Simulation summary

compound & symmetry & system & functional & remark & B_0 [GPa] \\
\hline
AlHf2MgNi4 & P-31m & - & PET-OMat-S (machine-learned potential) & - & 137 \\
Ga2MgRh2Y & P-3m1 & - & DFT (PBEsol) & - & 109 \\
YSc2GaC & P4/mmm & - & DFT (PBEsol) & - & 99 \\
CuAl3P2S2 & P-4m2 & on the lattice of CuAl3P2Se2 & MACE-MPA-0 (machine-learned potential) & - & 57 \\
CdCr2GeO6 & R3 & on the lattice of CdCr2SnO6 & SevenNet-0 (machine-learned potential) & - & 124 \\
InRbS2 & R-3m & - & WC & - & 47 \\
Mn4Ni5 & I4/mmm & - & r2SCAN meta-GGA & not the ground state & 130 \\
Li2MoSe4 & Fd-3m & - & PBEsol+U & - & 32 \\
ordered RhIn0.2Al0.8 & P4/mmm & - & DFT (PBEsol) & - & 200 \\
Ag3IrSr4 & R-3m & - & DFT (PBEsol) & - & 40 \\
Cs2TlRhCl6 & Fm-3m & - & DFT (PBEsol) & - & 25 \\
Li2O6SiW & R3 & - & r2SCAN meta-GGA & - & 110 \\